Computed values

## BaSr4InAl5 (space group No. 187), Mg_Al center (3-fold site), 1 in 20
hybrid DFT (HSE06) results
remark: doubtful: it includes the strain energy of another functional's geometry
energy of substitution: 0.44 eV

## ordered ZnS0.8Te0.2 (space group No. 82)
BEEF-vdW results
computed smallest valence-to-conduction band gap at the same k-point: 1.838 eV

## ordered Sc4FeIn1.5Ga1.5 (space group No. 139)
r²SCAN+rVV10 results
average volume per atom: 18.8 Å^3/atom

## TlCrC2O6 (space group No. 148), neutral Cr_i center, 30-atom cell, from the pure elements
vdW-DF-C09 results
remark: doubtful: it includes the strain energy of another functional's geometry
formation enthalpy: 3.32 eV

## VF3 (space group No. 221), neutral H_i center, 32-atom cell
DFT (r2SCAN) results
remark: doubtful
electronic density of states near the Fermi level (within about 0.4 eV): 0.589 states/eV per atom
spin polarization P close to the Fermi level: 100 %
total spin moment ms of the cell: 15 Bohr magnetons

## Pt3Cu (space group No. 123), (110) surface plane, 3.9 Å film
DFT (PBEsol) results
specific surface energy: 2.28 J/m2

## LaSeCl (space group Pnma), (100) surface, 18.8 Å film
TASK results
E_vac − E_VBM: 5.98 eV

## KNa2NiO2 (space group I4/mmm)
DFT (r2SCAN) results
remark: doubtful: the run may have ended in a false, metastable or unconverged electronic or spin state
electronic density of states near the Fermi level (within about 0.4 eV): 0.452 states/eV per atom
spin polarization P close to the Fermi level: -100 %
largest atomic spin magnetic moment: 0.770 Bohr magnetons

## Hf4NbC5 (space group R-3m), N substituting for C (site 3 of 3), 1 in 20
DFT (PBEsol) results
energy of substitution: -1.59 eV

## Sr2AuZn3 (space group Fmmm), neutral Sr interstitial, 36-atom cell, from the pure elements
hybrid DFT (HSE06) results
remark: doubtful: it includes the strain energy of another functional's geometry
formation enthalpy: 2.53 eV

## W3VS4Se4 (space group No. 156), neutral Se_S center (site 3 of 4), 36-atom cell
r²SCAN+D3(BJ)-ATM results
electronic density of states near the Fermi level (within about 0.4 eV): 0.105 states/eV per atom
spin polarization P close to the Fermi level: -40.61 %
total spin moment ms of the cell: 2.845 Bohr magnetons
largest atomic spin magnetic moment: 0.969 Bohr magnetons

## Hf2Zr2NbS10 (space group P-3m1), neutral Nb interstitial, 45-atom cell
HSEsol results
electronic density of states near the Fermi level (within about 0.4 eV): 0.302 states/eV per atom

## Lu2SnGeO7 (space group No. 74)
DFT (PBEsol) results
average volume per atom: 11.6 Å^3/atom

## Si3Ge2Sn (space group No. 6), P_Si center (site 5 of 6), 1 in 12
hybrid DFT (HSE06) results
computed highest occupied to lowest unoccupied eigenvalue gap: 0.000 eV

## La2Cr2CSi2 (space group No. 139)
PBEsol+DMFT results
largest local d moment surviving at long times in the paramagnet: 0.539 Bohr magnetons
largest unscreened (instantaneous) d-shell local moment: 1.969 Bohr magnetons
quasiparticle mass enhancement: 1.342

## Sb2SeTe2, neutral Te_Sb center (next to 2 Se and 4 Te) in a sheet, 20-atom cell
DFT-LDA results
remark: doubtful
total spin moment ms of the cell: 0.000 Bohr magnetons
largest atomic spin magnetic moment: 0.000 Bohr magnetons

## ordered Ga0.2Al0.8N (space group No. 71), (001) surface plane, 21.7 Å film
LAK results
electron affinity χ: 3.05 eV

## Ga12Al6O2N13As3 (space group No. 157), middle pair
r²SCAN+D4 results
remark: doubtful: the cells may differ in a second way, such as a distortion that only some of them made, so their differences needn't come from the stated change
E(pair) − E(isolated defects): -1.916 eV

## RuNi8 (space group No. 139)
rev-vdW-DF2 results
remark: doubtful: it includes the strain energy of another functional's geometry
ΔHf: 0.05 eV per atom

## Ta2Si (space group No. 140), Bi_Si center, 1 in 8
optB88-vdW results
remark: doubtful: it includes the strain energy of another functional's geometry
energy of substitution: 4.83 eV

## ordered MoSSe0.5Te0.5, nanosheet
DFT (r2SCAN) results
remark: doubtful
E_vac − E_VBM: 5.25 eV

## BePbZn6S8 (space group No. 8), neutral V_S center (site 3 of 8), 32-atom cell, from the pure elements
r²SCAN+rVV10 results
formation enthalpy: 2.07 eV

## Pt2ZnGa2 (space group No. 164)
DFT (PBEsol) results
bulk modulus: 157 GPa

## LiAg3Cl4 (space group I-42m)
SOGGA results
directionally averaged hole effective mass (harmonic mean): 1.153 m0
median of the energy distribution of optical transitions: 8.194 eV